CH₃NC(CH₃)NC* → CH₂NC(CH₃)NC* + H* on Ru(0001)
functional: harmonic transition-state theory on RPBE//rev-vdW-DF2
log10(k_1/s⁻¹), forward step, T = 200 °C: 8.5
log10(k_1/s⁻¹), forward step, T = 300 °C: 9.3
log10(k_1/s⁻¹), forward step, T = 400 °C: 9.8
lg(k_rev/s⁻¹) at 300 °C, site-normalised, unit coverages: 6.7